First-principles data

## gas-phase formation of Ga(CH₃CH₂O)(CH₃)₂ and CH₄ from Ga(CH₃)₃ and CH₃CH₂OH by protonolysis
transition-state theory with Eckart tunneling on CCSD(T)//ωB97X-D3(BJ) results
remark: the same calculation in ωB97M-V missed its lab check on rates; its basis overbinds saddles with such heavy atoms, so the barrier is probably too low
log10 of the rate constant in cm³ molecule⁻¹ s⁻¹ (100 °C, high-pressure limit): -18.8
log10 of the rate constant in cm³ molecule⁻¹ s⁻¹ (200 °C, high-pressure limit): -18.0
log10 of the rate constant in cm³ molecule⁻¹ s⁻¹ (300 °C, high-pressure limit): -17.4
log10 of the rate constant in cm³ molecule⁻¹ s⁻¹ (400 °C, high-pressure limit): -16.9

## Cl/Si(111) (initially one Cl atop each surface Si) with 2.6 × 10¹⁴ cm⁻² of the Cl replaced by F, recoil ejection of F from the surface, kick along the outward normal to the F atom, which has 1 F-Si bond to the surface and lies 0.45 Å below the highest atom, 1.15 nm² cell at 0 K, one trajectory after a recoil of 6.708 eV
r2SCAN molecular dynamics results
magnetic moment within the F's atomic spheres (at 6.86 fs): 0.00 μB
magnetic moment within the F's atomic spheres (at 15.3 fs): 0.00 μB
magnetic moment within the F's atomic spheres (at 24.26 fs): 0.00 μB
magnetic moment within the F's atomic spheres (at 38.11 fs): 0.49 μB
magnetic moment within the F's atomic spheres (at 55.44 fs): 0.54 μB